Calculated properties

Q: What does DFT (r2SCAN) give for monoclinic Sr2LuPaO6 (space group P21/c)?
A: The shear modulus G is 65 GPa and the Young's modulus of elasticity is 168 GPa.

Q: What does DFT (r2SCAN) give for orthorhombic HfCoAl2 (space group Cmcm)?
A: The computed band gap is 0.00 eV.